{"compound": "IrOs2Te6", "space_group": "Pnma", "system": "element: Te", "method": "r2SCAN, harmonic", "r2SCAN rms vibrational amplitude of Te per Cartesian direction at 298 K [angstrom]": 0.063}